Computed values

hydrogenated amorphous carbon (a-C:H) with 36% H (modelled as C96H54), reaction C=C + H2O → C(OH)-CH of one molecule with one C=C bond, at one 1.35 Å bond picked for a low transition state, with the attacked C bonded to 3 C, and the double bond's other C to 3 C at angles of 109° and 115° to the bond by r²SCAN+rVV10 (remark: the glass is a bond-switching model) → zero-point vibrational energy correction for the pre-reactive complex with respect to the separated molecule and glass 0.09 eV, zero-point energy correction to the transition-state energy relative to the free gas and the empty glass -0.02 eV, ZPE(products) − ZPE(free reactant molecule) − ZPE(empty glass) 0.15 eV
amorphous Al2SiO5, reaction Si-O + NH3 → Si-NH2 + H-O of one molecule with one Si-O bond, at one 1.61 Å bond picked for a low transition state, with the attacked Si bonded to 4 O, and the leaving O to 1 Si and 1 Al at an angle of 122° to the bond by r²SCAN+rVV10 (remark: a learned potential made the glass; other bonds change too) → zero-point vibrational energy correction for the pre-reactive complex with respect to the separated molecule and glass 0.16 eV
a-SiO2 (1 OH per 6 Si, Si36O75H6 supercell), reaction Si-O + NH3 → Si-NH2 + H-O of one molecule with one Si-O bond, representative scissile bond of 1.61 Å, attacked Si center 4-fold coordinated by O, departing O 2-fold by Si with a bond angle of 156° by r²SCAN+rVV10 (remark: the glass is a bond-switching model) → zero-point vibrational energy correction for the pre-reactive complex with respect to the separated molecule and glass 0.07 eV, zero-point energy correction to the transition-state energy relative to the free gas and the empty glass 0.01 eV, ZPE(products) − ZPE(free reactant molecule) − ZPE(empty glass) 0.08 eV
hydrogenated amorphous SiCN with 39 atomic percent hydrogen (simulated as Si36N22C28H54), reaction Si-CH3 + H2 → Si-H + CH4 of one molecule with one Si-CH3 bond, a single 1.87 Å bond, picked for its low TS energy, between the attacked Si (bound to 2 N, 2 C) and the leaving C (bound to 3 H, 1 Si, angles to the bond 109°, 110°, 114°) by r²SCAN+rVV10 (remark: the glass is a bond-switching model) → zero-point vibrational energy correction for the pre-reactive complex with respect to the separated molecule and glass 0.05 eV, zero-point vibrational energy correction to ΔE_rxn (from the separated molecule and glass, by-product taken out to the gas phase) 0.17 eV
hydrogenated a-SiC containing 42 atom % H (Si40C44H60 supercell), reaction Si-Si + HF → Si-F + H-Si of one molecule with one Si-Si bond, at one 2.49 Å bond picked for a low product, with the attacked Si bonded to 1 H, 2 C and 1 Si, and the leaving Si to 3 C and 1 Si at angles of 98°, 107° and 135° to the bond by r²SCAN+rVV10 (remark: the glass is a bond-switching model) → zero-point vibrational energy correction for the pre-reactive complex with respect to the separated molecule and glass 0.05 eV, zero-point energy correction to the transition-state energy relative to the free gas and the empty glass -0.03 eV, ZPE(products) − ZPE(free reactant molecule) − ZPE(empty glass) 0.07 eV
amorphous organosilicate dielectric (SiCOH) averaging 0.67 methyl groups per silicon atom (simulated as Si27C18O45H54), reaction Si-CH3 + CH3OH → Si-OCH3 + CH4 of one molecule with one Si-CH3 bond, a single 1.83 Å bond, picked for its low TS energy, between the attacked Si (bound to 3 O, 1 C) and the leaving C (bound to 3 H, 1 Si, angles to the bond 111°, 111°, 111°) by r²SCAN+rVV10 (remark: the glass is a bond-switching model) → zero-point vibrational energy correction for the pre-reactive complex with respect to the separated molecule and glass 0.06 eV, zero-point energy correction to the transition-state energy relative to the free gas and the empty glass -0.05 eV, zero-point vibrational energy correction to ΔE_rxn (from the separated molecule and glass, by-product taken out to the gas phase) 0.00 eV
a-SiOₓ (x = 1.75, Si40O70 model), reaction Si-O + NH3 → Si-NH2 + H-O of one molecule with one Si-O bond, attack on Si bonded to 4 O, cleaving one 1.63 Å bond to O that bridges 2 Si at 139°, site chosen for low product energy by r²SCAN+rVV10 (remark: the glass is a bond-switching model) → zero-point vibrational energy correction for the pre-reactive complex with respect to the separated molecule and glass 0.07 eV, zero-point energy correction to the transition-state energy relative to the free gas and the empty glass 0.10 eV, ZPE(products) − ZPE(free reactant molecule) − ZPE(empty glass) 0.08 eV
MgSiO3 in the amorphous state, reaction Mg-O + HF → Mg-F + H-O of one molecule with one Mg-O bond, at one 2.02 Å bond picked for a low product, with the attacked Mg bonded to 5 O, and the leaving O to 1 Si and 2 Mg at angles of 91° and 137° to the bond by r²SCAN+rVV10 (remark: a learned potential made the glass; other bonds change too; counted from a lower form of the glass) → zero-point vibrational energy correction for the pre-reactive complex with respect to the separated molecule and glass 0.05 eV, ZPE(products) − ZPE(free reactant molecule) − ZPE(empty glass) 0.10 eV